First-principles data

WMoS4 in R3m, neutral S vacancy (site 3 of 4), 24-atom cell by GFN1-xTB (tight binding) (remark: doubtful: it relaxed to a cell whose proportions differ from the given one's by over 8%) → calculated HOMO-LUMO energy gap ΔEHL 0.163 eV
Pt₃S₂Se₄ in C2/m, no. 12, Bi replacing Se (Bi_Se), 1 in every 12 substituted by r2SCAN+rVV10 (remark: doubtful: it relaxed to a cell whose proportions differ from the given one's by over 8%) → calculated HOMO-LUMO energy gap ΔEHL 0.000 eV
cinnabar CdTe in P3121, Mn substituting for Cd, 16.7% Mn by DFT (PBE) → calculated HOMO-LUMO energy gap ΔEHL 0.022 eV
GeSi3 in P1, neutral Si vacancy (site 2 of 9), 24-atom cell by DFT (PBEsol) → calculated HOMO-LUMO energy gap ΔEHL 0.000 eV
GeSiN2O in Cm, Ga substituting for Si, 25% Ga by PBE0 → calculated HOMO-LUMO energy gap ΔEHL 1.166 eV
ordered Cd₀.₅Hg₀.₅Te in P3m1, no. 156, neutral interstitial H (Hᵢ), 36-atom host supercell by DFT (LDA) → calculated HOMO-LUMO energy gap ΔEHL 0.000 eV
InAlAsSb in Pm, no. 6, Sn replacing Al (Sn_Al) (next to 3 As and 1 Sb), 1 in every 8 substituted by DFT (PBE) → calculated HOMO-LUMO energy gap ΔEHL 0.000 eV
Ge5SiN8 in Pm, C substituting for N (site 2 of 8), 1 in 16 by PBE0@PBE → calculated HOMO-LUMO energy gap ΔEHL 2.429 eV, M_tot per cell 1 μB, largest on-site spin moment 0.241 μB
Sc4SSe3Te2, As substituting for Te in a sheet, 1 in 4 by hybrid DFT (HSE06) (remark: doubtful: a missing or small moment may come from starting with too little spin, or none) → calculated HOMO-LUMO energy gap ΔEHL 0.000 eV, M_tot per cell 0.000 μB, largest on-site spin moment 0.000 μB
zirconium trisulfide (ZrS₃) in P2₁/m, no. 11, N replacing S (N_S) (site 3 of 3), +2% (001) epitaxial strain, dopant fraction 1/24 by B3LYP → calculated HOMO-LUMO energy gap ΔEHL 1.987 eV, M_tot per cell 1 μB, largest on-site spin moment 0.313 μB
indium monotelluride (InTe) in P6₃/mmc, no. 194, neutral Te monovacancy (V_Te), 32-atom host supercell by PBE+D3 → calculated HOMO-LUMO energy gap ΔEHL 0.040 eV
In₃AsSb₂ in Imm2, no. 44, neutral In self-interstitial (Inᵢ), -0.75% equibiaxial strain in (100) ∥ cubic {110}, supercell size: 30 atoms by AM05 → calculated HOMO-LUMO energy gap ΔEHL 0.000 eV
In₇PAs₆ in R3, no. 146, Pb replacing In (Pb_In) (site 1 of 3), 1 in every 14 substituted by HSEsol → calculated HOMO-LUMO energy gap ΔEHL 0.000 eV
ordered HfSe₁.₇₅Te₀.₂₅ in Pm, no. 6, Br replacing Se (Br_Se) (site 4 of 7), 1 in every 14 substituted by DFT (PBE) → calculated HOMO-LUMO energy gap ΔEHL 0.000 eV
In₃P₂As in P3m1, no. 156, neutral As antisite on the In site (As_In) (next to 3 As and 1 P), 24-atom host supercell by DFT (r2SCAN) → calculated HOMO-LUMO energy gap ΔEHL 0.000 eV
In₃GaAl₂As₆ in P3m1, no. 156, neutral Al monovacancy (V_Al) (site 2 of 2), 36-atom host supercell by DFT (PBEsol) → calculated HOMO-LUMO energy gap ΔEHL 0.000 eV